Task: estimate the r2SCAN+rVV10 result for a neutral Be atom on Al's site in clean AlN(11-20) slab (slab area 1.07 nm² per cell) (remark: includes a rearrangement of the surface; charges from the smooth valence density).
Answer: Bader charge of the Be atom (in the top atomic layer) 1.69 e, Bader charge of the Be atom (in the second atomic layer) 1.71 e, Bader charge of the Be atom (in the third atomic layer) 1.71 e, Bader charge of the Be atom (in the fourth atomic layer) 1.70 e and Bader charge of the Be atom (in the fifth atomic layer) 1.70 e

Task: estimate the r²SCAN result for a substitutional beryllium impurity at the hafnium site in HfZrO4 (space group No. 4) (alloy with ordered site occupancies).
Answer: beryllium Bader net charge at a total defect charge of 0 1.77 e and beryllium Bader net charge at a total defect charge of -2 1.76 e